Calculated properties

We ran r2SCAN+rVV10 on C11H12N2O2 (P-1) and found that its energy separation between the two highest valence bands is 0.06 eV.

We ran r2SCAN+rVV10 on RbSnS3 (P-1) and found that its energy separation between the two highest valence bands is 0.37 eV.

When BaSnBr6 (C2/m) is calculated with r2SCAN+rVV10, the energy separation between the two highest valence bands is 0.44 eV.

We ran DFT (r2SCAN) on LaSbO4 (I41/a) and found that its energy separation between the two highest valence bands is 0.00 eV.

We ran DFT (r2SCAN) on RbKPb2F6 (Amm2) and found that its energy separation between the two highest valence bands is 0.96 eV.

We ran DFT (r2SCAN) on InS (R-3m) and found that its energy separation between the two highest valence bands is 1.45 eV.

When Na2GeO3 (Cmc21) is calculated with DFT (r2SCAN), the energy separation between the two highest valence bands is 0.00 eV.

We ran DFT (r2SCAN) on Sr3(BO3)As (P63/mmc) and found that its energy separation between the two highest valence bands is 0.10 eV.

When RbKLi2Se2 (P4mm) is calculated with r2SCAN+rVV10, the energy separation between the two highest valence bands is 0.00 eV.

We ran r2SCAN+rVV10 on Zn3PI2Br (Pm) and found that its energy separation between the two highest valence bands is 0.18 eV.

When Cs3AlAs2 (P21/c) is calculated with r2SCAN+rVV10, the energy separation between the two highest valence bands is 0.00 eV.

When Ca2B2O5 (P-1) is calculated with DFT (r2SCAN), the energy separation between the two highest valence bands is 0.52 eV.

When Ba3Si4As6 (P21/m) is calculated with r2SCAN+rVV10, the energy separation between the two highest valence bands is 0.10 eV.

When CaAgSb (Pnma) is calculated with DFT (r2SCAN), the energy separation between the two highest valence bands is 0.26 eV.

We ran r2SCAN+rVV10 on K3CeBi3S8 (R-3m) and found that its energy separation between the two highest valence bands is 0.00 eV.

We ran DFT (r2SCAN) on BaAgF5 (P-1) and found that its energy separation between the two highest valence bands is 0.14 eV.

We ran DFT (r2SCAN) on CaLaON (R3m) and found that its energy separation between the two highest valence bands is 0.00 eV.

When Li2ZnF4 (C2/m) is calculated with DFT (r2SCAN), the energy separation between the two highest valence bands is 0.00 eV.

We ran r2SCAN+rVV10 on RbMgCd3Sb3 (Pmm2) and found that its energy separation between the two highest valence bands is 0.00 eV.

When InP (P42/mnm) is calculated with r2SCAN+rVV10, the energy separation between the two highest valence bands is 0.00 eV.

When K2Li2CdF6 (C2/m) is calculated with DFT (r2SCAN), the energy separation between the two highest valence bands is 0.06 eV.

We ran r2SCAN+rVV10 on Mg3Sb2 (C2/m) and found that its energy separation between the two highest valence bands is 0.15 eV.